{"formula": "reduced-density amorphous InGaZnO₄ (ρ = 4.75 g cm⁻³)", "case": "O atom (bonded to 2 In and 1 Ga; 2.99 Å from the defect) at an O vacancy holding one H (charge -1; as H on metal; the missing O was bonded to 2 In and 1 Zn; nearest metals Zn at 1.8 Å, In at 2.3 Å, In at 2.3 Å, Ga at 3.2 Å and Ga at 3.7 Å)", "xc": "DFT-r2SCAN", "remark": "such values missed their lab check; a learned potential made the glass; metals trap two of the electrons, and in HSE06 such forms are almost never as stable as charge +1", "quadrupole coupling C_Q of ¹⁷O [MHz]": 5.50, "field-gradient asymmetry η": 0.21}